Calculated properties

Crystal & Symmetry & Method & Remark & Maximum zone-center phonon frequency (no LO-TO splitting) [1/cm] \\
\hline
orthorhombic gallium(II) oxide (GaO) & Immm, #71 & r²SCAN & without LO-TO splitting & 590 \\
tetragonal AlHg$_{2}$CuTe$_{4}$ & I$\bar{4}$, #82 & PET-MAD-S 1.6 (machine-learned potential) & without LO-TO splitting & 302 \\